HSE06 hybrid DFT run on KGaO2 in I-42d finished: E_form = -1.9 eV atom⁻¹
DFT (PBEsol) run on Sc6Mg2B8F in P3m1 finished: E_form = -0.9 eV atom⁻¹
r2SCANh run on AgMgGe22O46 in P-1 finished: E_form = -1.8 eV atom⁻¹
r2SCAN+rVV10 run on CsZr4Si4Te4 in Cmmm finished: E_form = -1.0 eV atom⁻¹
r2SCAN meta-GGA run on molybdenum(IV) oxide in P21 finished: E_form = -2.1 eV atom⁻¹ [expt.: MoO2 (P21/c): formation enthalpy = -588.9 kJ/mol (298 K)]
r2SCAN meta-GGA run on TaW2MoTcO15 in P-1 finished: E_form = -2.2 eV atom⁻¹
r2SCAN+rVV10 run on NaLi2SF in I4/mcm finished: E_form = -2.0 eV atom⁻¹
r2SCAN meta-GGA run on CaZnN in P4/nmm finished: E_form = -0.6 eV atom⁻¹
r2SCAN+rVV10 run on Li2MgZnSb2 in P-4m2 finished: E_form = -0.5 eV atom⁻¹
r2SCAN+rVV10 run on BaLa2GeSe2 in Pmma finished: E_form = -1.9 eV atom⁻¹
r2SCAN meta-GGA run on Hf2Ti4N5 in C2/m finished: E_form = -1.8 eV atom⁻¹
r2SCAN+rVV10 run on GeSi5 in C2 finished: E_form = 0.1 eV atom⁻¹
r2SCAN meta-GGA run on AgHgAl in P-3m1 finished: E_form = 0.0 eV atom⁻¹
r2SCAN meta-GGA run on Sc2Hf2N3 in R-3m finished: E_form = -1.8 eV atom⁻¹
r2SCAN meta-GGA run on NbGa2 in Cmmm finished: E_form = -0.3 eV atom⁻¹
HSE06 hybrid DFT run on KCuHfSe3 in P21/m finished: E_form = -1.3 eV atom⁻¹
r2SCAN meta-GGA run on TiIr2 in Cmcm finished: E_form = -0.6 eV atom⁻¹
r2SCAN meta-GGA run on ScHf3Ti5 in P-62m finished: E_form = 0.0 eV atom⁻¹
r2SCAN meta-GGA run on Li4CaGd4Mg3Si4O16F8 in P1 finished: E_form = -3.4 eV atom⁻¹
r2SCAN meta-GGA run on Co3Si in Cmcm finished: E_form = -0.2 eV atom⁻¹
r2SCAN meta-GGA run on Co2Ni3P3 in I-4m2 finished: E_form = -0.5 eV atom⁻¹
r2SCAN meta-GGA run on BaSc2Os in P4/nmm finished: E_form = -0.2 eV atom⁻¹
r2SCAN meta-GGA run on MgZn2O3 in P21/c finished: E_form = -2.0 eV atom⁻¹
r2SCAN+rVV10 run on B1 thulium monoantimonide finished: E_form = -1.3 eV atom⁻¹